## Ga₂Al₃As₃Sb₂ in Imm2, No. 44, (100) slab, 8.3 Å film
r2SCAN meta-GGA results
ionisation energy: 5.00 eV

## CdBr₂ in R3̄m, No. 166, sheet, 4 layers
HSE06+D3 results
ionisation energy: 8.07 eV

## ZnSe in R3m, No. 160, (112̄0) slab, 4.0 Å film
HSE06 hybrid DFT results
ionisation energy: 6.61 eV
observed: ZnSe (F-43m): ionisation energy = 6.82 eV (vacuum-cleaved surface)

## Sr₅SnSe₆ in C2/m, No. 12, (010) slab, 6.5 Å film
DFT-LDA results
ionisation energy: 3.03 eV

## imiterite (Ag₂HgS₂), (010) slab, 7.9 Å film
HSE06 hybrid DFT results
ionisation energy: 5.86 eV

## In₃GaAsSb₃ in R3m, No. 160, (112̄0) slab, 4.5 Å film
HSE06 hybrid DFT results
ionisation energy: 5.26 eV

## MgTi₃O₆, (11-20) film, about 8 Å thick (on the ordered crystal's own axes), with Se for the outermost O
HSE06 hybrid DFT results
ionisation energy: 5.56 eV

## Bi2Se2Te, S substituting for Se (3-fold site) in a sheet, 12.5% S
sX-LDA results
remark: doubtful
ionisation energy: 5.96 eV

## LiInSe₂ in R3̄m, No. 166, (101̄0) slab, 6.7 Å film
HSEsol results
ionisation energy: 6.42 eV

## GeAsSe in C2/m, No. 12, sheet, 5 layers
rVV10 results
ionisation energy: 4.84 eV

## CsRbTe₃ in Cmc2₁, No. 36, (110) slab, 20.5 Å film
AM05 results
ionisation energy: 3.67 eV

## HgSe in Pmn2₁, No. 31, (100) slab, 9.8 Å film
DFT (PBEsol) results
ionisation energy: 5.05 eV
observed: HgSe (F-43m): ionisation energy = 5.8 eV (photoelectric threshold)